{"compound": "LiCd2(SeO3)2(OH)", "space_group": "P21/c", "method": "HSE06 hybrid DFT", "computed band gap [eV]": 5.1}
{"compound": "Ni3Pa2O8", "space_group": "C2/m, no. 12", "method": "r2SCAN+U", "computed band gap [eV]": 2.7}
{"compound": "Na2CrVN4", "space_group": "I-4, no. 82", "method": "r2SCAN meta-GGA", "computed band gap [eV]": 0.0}
{"compound": "Rh2Cu5", "space_group": "C2/c", "method": "r2SCAN meta-GGA", "computed band gap [eV]": 0.0}